| Compound | Symmetry | Method | Magnetic moment [μ_B/atom] |
|---|---|---|---|
| LiTeOF5 (lithium pentafluorooxotellurate(VI)) | P1, no. 1 | r²SCAN | 0.0 |